DFT results

formula & symmetry & case & observed & theory & result \\
\hline
CuGaCl4 & I-4 & -2% biaxial strain in the (001) plane & - & r²SCAN & length of lattice vector a 5.350 angstrom; c lattice constant 10.32 angstrom; density 3.092 g/cm^3; avg. NN distance r_NN 2.216 angstrom; min. Ga–1NN distance 2.197 angstrom; maximum first-shell bond length around gallium 2.197 angstrom \\
monoclinic ordered Hf0.5Zr0.5SeTe & Cm & +1.5% (100) biaxial strain & - & r2SCAN+D3(BJ) & length of lattice vector a 14.58 angstrom; unit-cell edge length b 3.933 angstrom; c lattice constant 6.810 angstrom; density 6.566 g/cm^3; avg. NN distance r_NN 2.751 angstrom; min. Zr–1NN distance 2.697 angstrom \\
monoclinic ordered Sr0.5Ca0.5Br2 & P2/m & - & - & r2SCAN+D3(BJ) & length of lattice vector a 6.241 angstrom; unit-cell edge length b 4.372 angstrom; c lattice constant 7.613 angstrom; density 3.576 g/cm^3; avg. NN distance r_NN 2.931 angstrom; average bond length from Br to its 3 closest atoms 2.976 angstrom \\
zinc-blende beryllium selenide & - & - & a = 5.139 Å (sphalerite, 298 K), density 4.315 g/cm³ (sphalerite) & GGA-PBEsol & length of lattice vector a 5.142 angstrom; density 4.299 g/cm^3; avg. NN distance r_NN 2.226 angstrom; average bond length from Be to its 4 closest atoms 2.226 angstrom \\
InGa3AlAs2Sb3 & Cm & at 6 GPa & - & HSE & length of lattice vector a 13.69 angstrom; unit-cell edge length b 4.144 angstrom; c lattice constant 10.20 angstrom; density 5.704 g/cm^3; avg. NN distance r_NN 2.493 angstrom; min. In–1NN distance 2.704 angstrom \\
monoclinic HgAu2SiS3Te & Cm & +1.5% (001) biaxial strain & - & r²SCAN & length of lattice vector a 9.251 angstrom; unit-cell edge length b 7.839 angstrom; c lattice constant 7.152 angstrom; density 6.853 g/cm^3; avg. NN distance r_NN 2.309 angstrom; min. Te–1NN distance 2.557 angstrom \\
orthorhombic ordered Sn0.25Si0.75 & Pmmn & - & - & HSE & length of lattice vector a 4.031 angstrom; unit-cell edge length b 8.075 angstrom; c lattice constant 5.735 angstrom; density 3.611 g/cm^3; avg. NN distance r_NN 2.401 angstrom; min. Sn–1NN distance 2.559 angstrom \\
SrHfV2O8 & C2/m & -1.5% uniaxial strain along [001] & - & r²SCAN & length of lattice vector a 8.780 angstrom; unit-cell edge length b 5.755 angstrom; c lattice constant 7.234 angstrom; density 4.507 g/cm^3; avg. NN distance r_NN 1.798 angstrom; min. O–1NN distance 1.642 angstrom \\